Computed values

With PBEsol, we obtain for Hf4VRu [P4/mmm] (remark: not the ground state) a DOS within ~0.2 eV of EF of 1.290 states/eV per atom, a spin polarization near the Fermi level of 4.89 %, a Voigt–Reuss–Hill shear modulus of 45.74 GPa, a Young's modulus E in the Hill approximation of 122.7 GPa, a C11 of 215.5 GPa and a C12 of 92.24 GPa.
Calculations on La2NiSi [R3m] (fixed La2NiGa cell) with LDA yield a DOS within ~0.2 eV of EF of 0.814 states/eV per atom and a Fermi-surface average of vF of 2.781 10⁵ m/s.
With PBEsol+SOC, we obtain for Ti3NbC2N2 [Pmm2] a DOS within ~0.2 eV of EF of 0.682 states/eV per atom, a largest single-site spin moment (m_max) of 0.269 μB and a largest absolute orbital contribution to an atom's magnetic moment of 0.002 μB.
With r2SCAN+SOC, we obtain for TaPt2Ag [P4/mmm] (on the lattice of HfPt2Ag) a DOS within ~0.2 eV of EF of 0.622 states/eV per atom and a Fermi-surface average of vF of 4.116 10⁵ m/s.
Calculations on Zr2AuZn [P4/mmm] with HISS yield a DOS within ~0.2 eV of EF of 0.717 states/eV per atom and a Fermi-surface average of vF of 4.433 10⁵ m/s.
Calculations on SrCa2Cu [P4mm] with TM yield a DOS within ~0.2 eV of EF of 0.989 states/eV per atom and a Fermi-surface average of vF of 3.310 10⁵ m/s.
With HSE06, we obtain for VPt [P4/mmm] (remark: doubtful: the average over energy may be far from the value at the Fermi level itself, and can even change the other way) a DOS within ~0.2 eV of EF of 0.338 states/eV per atom.
With OFR2, we obtain for SrNiGeN [P4/nmm] (remark: doubtful) a DOS within ~0.2 eV of EF of 0.292 states/eV per atom.
Calculations on PdCu [P-6m2] with LDA yield a DOS within ~0.2 eV of EF of 0.498 states/eV per atom and a Fermi-surface average of vF of 6.184 10⁵ m/s.
With PBEsol, we obtain for V6Mo [R-3] ((0001) in-plane biaxial strain of +1.5%) a DOS within ~0.2 eV of EF of 1.456 states/eV per atom, an E_strained − E_unstrained of 3.669 meV/atom and an average in-plane stress (σxx + σyy)/2 (tensile > 0) of 2.811 GPa.
Calculations on NbPt3 [P4/mmm] (fixed MoPt3 cell) with PBEsol yield a DOS within ~0.2 eV of EF of 0.765 states/eV per atom, a Fermi-surface average of vF of 5.671 10⁵ m/s, an intraband plasma frequency ωp (isotropic average) of 7.272 eV, a Drude plasma frequency for light polarized in the basal plane of 8.165 eV, a bare c-axis plasma frequency ωp,c of 5.028 eV and a product of resistivity and electron mean free path, averaged over directions of 6.282 10⁻¹⁶ Ω m².
With LDA, we obtain for Zr4MoPd [P4/mmm] a DOS within ~0.2 eV of EF of 1.224 states/eV per atom.
Calculations on Hf2WAl3 [R-3m] ([0001] axis strained by +3%, remaining dimensions unchanged) with SG4 yield a DOS within ~0.2 eV of EF of 0.650 states/eV per atom, an E_strained − E_unstrained of 12.56 meV/atom and a uniaxial stress σ (positive in tension) of 7.719 GPa.
Calculations on Zn3Ag3Al2 [P-62m] with LAK yield a DOS within ~0.2 eV of EF of 0.310 states/eV per atom.
Calculations on Au3Cu [I4/mmm] (+2.4% biaxial strain parallel to (100), zero out-of-plane strain) with r2SCAN yield a DOS within ~0.2 eV of EF of 0.278 states/eV per atom, a Fermi-surface average of vF of 11.71 10⁵ m/s, an E_strained − E_unstrained of 16.77 meV/atom and an average in-plane stress (σxx + σyy)/2 (tensile > 0) of 6.461 GPa.
Calculations on LaNiCu2 [R3m] with r2SCAN yield a DOS within ~0.2 eV of EF of 0.523 states/eV per atom and a Fermi-surface average of vF of 3.733 10⁵ m/s.
Calculations on NiCu [Pmma] with mBEEF yield a DOS within ~0.2 eV of EF of 0.935 states/eV per atom and a Fermi-surface average of vF of 2.786 10⁵ m/s.
With r2SCAN, we obtain for Ni3Sn4 [C2/m] ([010]–[100] shear strain: +2.4%) a DOS within ~0.2 eV of EF of 0.396 states/eV per atom, an E_strained − E_unstrained of 1.707 meV/atom and a τ of 1.259 GPa.
Calculations on RuRhP [F-43m] with BLYP yield a DOS within ~0.2 eV of EF of 1.066 states/eV per atom, a Fermi-surface average of vF of 4.312 10⁵ m/s, a Voigt–Reuss–Hill shear modulus of 48.33 GPa, a Young's modulus E in the Hill approximation of 133.6 GPa, a C11 of 364.0 GPa and a C12 of 101.8 GPa.
Calculations on CaRu2C2 [Fddd] with r2SCAN yield a DOS within ~0.2 eV of EF of 0.180 states/eV per atom.
Calculations on YNiHgGe2 [I-4m2] (+2.25% biaxial strain in the (001) plane) with WC yield a DOS within ~0.2 eV of EF of 0.291 states/eV per atom, an E_strained − E_unstrained of 7.413 meV/atom and an average in-plane stress (σxx + σyy)/2 (tensile > 0) of 2.715 GPa.
Calculations on TiMoGe4 [F222] with PBEsol yield a DOS within ~0.2 eV of EF of 0.521 states/eV per atom, an intraband plasma frequency ωp (isotropic average) of 3.437 eV and a product of resistivity and electron mean free path, averaged over directions of 16.53 10⁻¹⁶ Ω m².
With HSEsol, we obtain for Hf2Nb2CN3 [P4mm] a DOS within ~0.2 eV of EF of 0.268 states/eV per atom.
Calculations on HfNiP [P-6m2] (+2.4% biaxial strain in the (0001) plane, other dimensions held) with r2SCAN-L yield a DOS within ~0.2 eV of EF of 0.571 states/eV per atom, a Fermi-surface average of vF of 4.001 10⁵ m/s, an E_strained − E_unstrained of 23.80 meV/atom and an average in-plane stress (σxx + σyy)/2 (tensile > 0) of 10.80 GPa.
Calculations on CaLa2Zn [P4/mmm] ((100) in-plane biaxial strain of -0.8%) with PBEsol+D3(BJ) yield a DOS within ~0.2 eV of EF of 0.887 states/eV per atom, a Fermi-surface average of vF of 2.695 10⁵ m/s, an E_strained − E_unstrained of 0.542 meV/atom and an average in-plane stress (σxx + σyy)/2 (tensile > 0) of -0.335 GPa.
With r2SCAN+rVV10, we obtain for MgPd3Au2 [P-3m1] a DOS within ~0.2 eV of EF of 0.212 states/eV per atom.
Calculations on Y2Ga [I4/mcm] with optB86b-vdW yield a DOS within ~0.2 eV of EF of 1.481 states/eV per atom.
Calculations on Sn3Si7 [I-4m2] ((001) in-plane biaxial strain of -1.5%) with r2SCAN yield a DOS within ~0.2 eV of EF of 0.116 states/eV per atom, an E_strained − E_unstrained of 4.672 meV/atom and an average in-plane stress (σxx + σyy)/2 (tensile > 0) of -2.096 GPa.
With PBEsol+D3(BJ), we obtain for MgAu2ZnGa [P3m1] a DOS within ~0.2 eV of EF of 0.245 states/eV per atom.
With LDA, we obtain for Ca2IrCdC [P4/mmm] (fixed Ca2IrAgC cell) a DOS within ~0.2 eV of EF of 0.440 states/eV per atom.
With r2SCAN, we obtain for NbInSn [Cmcm] (on the lattice of ZrInSn) a DOS within ~0.2 eV of EF of 0.375 states/eV per atom.
With optPBE-vdW, we obtain for MgHfPtZn [F-43m] (at 15 GPa) a DOS within ~0.2 eV of EF of 0.424 states/eV per atom and a Fermi-surface average of vF of 4.219 10⁵ m/s.